Calculated properties

We ran DFT-r2SCAN on BiZr2O2 in I4/mmm and found that its G is 72 GPa and its Young modulus is 185 GPa.
We ran r2SCAN+rVV10 on GaSi2Se in P-3m1, #164 and found that its G is 30 GPa and its Young modulus is 74 GPa.
When a (010)-oriented surface of CsRb2Hf3Ge3TaO16 in Cm, #8 is calculated with DFT-r2SCAN, the surface energy per unit area is 0.82 J/m^2.
We ran derived from AMSET without the carriers' screening of phonons (r2SCAN's bands fitted to HSE06's, with spin-orbit coupling), and from the phonons' Boltzmann equation (r2SCAN+rVV10) on α-Mg3Sb2 and found that its maximum p-type thermoelectric figure of merit at 600 K (κL scaled from 300 K) is 0.34.
We ran DFT-HSE06 on Mo2ScO6 in P2_1, #4 and found that its phonon mean free path at 50% cumulative lattice thermal conductivity at 300 K (BTE, HSE06) is 54.5 nm and its relative weight of the four-phonon channel in the scattering of phonons that carry heat, from HSE06-based Boltzmann transport at 300 K is 4.1 %.
We ran r2SCAN+rVV10 on HgBiO2Cl in Pnma, #62 and found that its volume per atom is 20.6 Å3/atom.
When BeSnP2 in P-4m2 is calculated with DFT-HSE06, the HSE06 conduction-band complexity factor is 1, the HSE06 conduction-band effective mass in the light-mass direction is 0.20 m0, the effective mass m* of electrons along the axis of largest mass from the HSE06 hybrid functional is 0.35 m0, the minimum same-k energy spacing from the lowest conduction band to the next near the conduction band minimum in HSE06 is 0.66 eV, the assured n-type complexity factor calculated with the HSE06 hybrid functional is 1 and the assured electron density-of-states effective mass (HSE06) is 0.28 m0.
When ordered ZnI2.5Cl0.5 in Pmma, #51 is calculated with r2SCANh, the static dielectric constant ε0 is 6.3.